{"formula": "monoclinic NaOs(PO₄)₂", "sg": "C2/m, #12", "xc": "r2SCAN meta-GGA", "density-of-states mass of conduction electrons [m_e]": 12, "effective density of states in the conduction band at 300 K [cm^-3]": 1.1e+21, "energy difference from the first conduction band to the next with the same spin [eV]": 0.17, "valence-band hole effective mass [m_e]": 3.0, "valence-band density-of-states effective mass [m_e]": 4.7, "effective density of states at the valence band edge at 300 K [cm^-3]": 2.5e+20}